Calculations on Cu2ZrCl6 (No. 12) with r²SCAN+rVV10 yield a net magnetization of 0.00 μB per atom.

With rev-vdW-DF2, we obtain for Lu2(NO2)Cl5 (No. 8) a net magnetization of 0.00 μB per atom.

Calculations on LaNiCdH2 (No. 194) with r2SCAN meta-GGA yield a net magnetization of 0.00 μB per atom.

Calculations on Chevrel-phase BaMo6S8 with GGA-PBEsol yield a net magnetization of 0.00 μB per atom.

Calculations on YZn12 (I4/mmm) with r²SCAN+rVV10 yield a net magnetization of 0.00 μB per atom.

With r²SCAN+rVV10, we obtain for Tl2HgBr4 (Pbam) a net magnetization of 0.00 μB per atom.

Calculations on MgIn2 (P4/mmm) with r2SCAN meta-GGA yield a net magnetization of 0.00 μB per atom.

With rev-vdW-DF2, we obtain for In3TaTe4 (I-43m) a net magnetization of 0.00 μB per atom.

With r²SCAN+rVV10, we obtain for CuTh2Te6 (No. 11) a net magnetization of 0.00 μB per atom.

Calculations on KRh2As2 (No. 139) with r2SCAN meta-GGA yield a net magnetization of 0.00 μB per atom.

Calculations on NaSbTe2 (No. 166) with HSE06 hybrid DFT yield a net magnetization of 0.00 μB per atom.

Calculations on rhenium selenide sulfide (ReSeS) (No. 216) with r²SCAN+rVV10 yield a net magnetization of 0.00 μB per atom.

Calculations on Na2MgSnTe4 (No. 7) with r²SCAN+rVV10 yield a net magnetization of 0.00 μB per atom.

Calculations on CsCl-type LiAg (No. 221) with r2SCAN meta-GGA yield a net magnetization of 0.00 μB per atom.

With r²SCAN+rVV10, we obtain for Tl2CaSnTe4 (I-42m) a net magnetization of 0.00 μB per atom.

With r²SCAN+rVV10, we obtain for molybdic anhydride (MoO3) (No. 63) a net magnetization of 0.00 μB per atom.

With r2SCAN meta-GGA, we obtain for Li7B2 (Cmmm) a net magnetization of 0.00 μB per atom.

With r2SCAN meta-GGA, we obtain for HfZr5 (No. 189) a net magnetization of 0.00 μB per atom.

Calculations on LiLuO2 (No. 141) with r2SCAN meta-GGA yield a net magnetization of 0.00 μB per atom.

Calculations on ScTiNbO6 (No. 102) with r2SCAN meta-GGA yield a net magnetization of 0.00 μB per atom.

Calculations on PbHfBr6 (No. 148) with r²SCAN+rVV10 yield a net magnetization of 0.00 μB per atom.

With r2SCAN meta-GGA, we obtain for zinc zirconate (ZnZrO3) (No. 161) a net magnetization of 0.00 μB per atom.

Calculations on GeTe3I2 (P-3m1) with rev-vdW-DF2 yield a net magnetization of 0.00 μB per atom.

With r2SCAN meta-GGA, we obtain for calcium tetraborate (CaB4O7) (No. 31) a net magnetization of 0.00 μB per atom.